First-principles data

HISS run on interstitial oxygen near the interface between amorphous HfO2 and the underlying amorphous InGa3Zn2O8, 1.1 Å from interface 1 on the a-InGa3Zn2O8 side, q = +2: 1 Hf + 1 O neighbours, q = -2: 1 Ga + 1 Hf + 1 In neighbours (remark: one site in one model; the same calculation in HSE06 missed its lab check) finished: Et − Ev (+2/+1), a-InGa3Zn2O8 = 1.95 eV, Et − Ev (+1/0), a-InGa3Zn2O8 = 1.74 eV
r²SCAN run on substitutional nitrogen (N_O) near the interface in an amorphous Al2O3-on-InGa3Zn2O8 stack, both layers amorphous, in the amorphous InGa3Zn2O8, 2.5 Å away from interface 1 (remark: one site in one model; a metastable level in HSE06; the glass itself may hold the carrier; includes a wider rearrangement of the stack; the same calculation in HSE06 missed its lab check) finished: Et − Ev (+1/0), a-InGa3Zn2O8 = 0.89 eV